With GGA-PBEsol, we obtain for In8P7As in Fmm2 an average volume per atom of 25.7 A^3/atom.

With GGA-PBEsol, we obtain for WMoZn12 in R-3m, #166 (remark: doubtful) a mean density of states in a window of roughly ±0.4 eV centred on E_F of 0.376 states/eV per atom.

Calculations on Zn6Se5Te in R3, #146 with PW91 yield a hole conductivity effective mass (directional harmonic mean) of 0.276 m0.

With rev-vdW-DF2, we obtain for PtPdSe4 in P21/c, #14 (biaxial ε_∥ = -0.5%, (001) plane) an average volume per atom of 22.1 A^3/atom.

Calculations on GdPd3 in Pm-3m (+0.8% biaxial strain in the (110) plane) with GGA-PBEsol yield a calculated density of 11.59 g/cm^3, a nearest-neighbor distance averaged over all atoms of 2.861 Å, a minimum distance from Pd to its nearest neighbors of 2.861 Å, a maximum first-shell bond length around palladium of 2.904 Å and a strain component in the direction normal to (110) of -0.685 %.

Calculations on InGaN2 in Pmc21, #26 with GGA-PBE yield a unit-cell edge length a of 3.382 Å, a unit-cell parameter b of 5.914 Å, a c-axis length of 5.515 Å, a calculated density of 6.399 g/cm^3 and a nearest-neighbor distance averaged over all atoms of 2.023 Å.

With r²SCAN+D3(BJ), we obtain for LaCu2Si2 in I4/mmm, #139 (+4.5% uniaxial strain parallel to [110]) a mean density of states in a window of roughly ±0.2 eV centred on E_F of 0.280 states/eV per atom.

Calculations on Ga4Se3S in R3m, #160 (biaxial ε_∥ = -0.8%, (0001) plane) with BLYP+D3(BJ) yield an average volume per atom of 23.6 A^3/atom.

With LDA (VWN), we obtain for SnGeS2 in Pmn21 a calculated lowest direct band-gap energy E_dir of 1.100 eV.

Calculations on In3SbP2 in I-4m2, #119 (biaxial ε_∥ = -1%, (110) plane) with r2SCAN meta-GGA yield an average volume per atom of 28.4 A^3/atom.

Calculations on TiNbN2 in P4/mmm (-1% uniaxial strain along [100]) with MACE-MPA-0 (machine-learned potential) yield a strain energy of 0.739 meV atom⁻¹ and a uniaxial stress σ (positive in tension) of -2.303 GPa.

With r2SCAN meta-GGA, we obtain for SrCo2As2 in I4/mmm, #139 a net magnetization of 0.29 μ_B/atom.